Simulation summary

We ran revPBE on wurtzite ZnS and found that its calculated smallest direct gap is 2.450 eV. Measurements on it find a band gap of 3.91 eV (2H, 2 K, gap at Gamma).
We ran r²SCAN+D3(BJ) on Sn₂PbSi in R3m, #160 (+2% [0001] uniaxial strain) and found that its electronic DOS in a window of about ±0.2 eV centered on the Fermi energy is 0.102 states/eV per atom.
When V₂TaNbO₈ in C2/m, #12 is calculated with optB88-vdW, the calculated E_gap is 0.00 eV.
We ran DFT-PBE on Ti₂SiGe in Pmmm, #47 and found that its heat of formation is -0.48 eV/atom.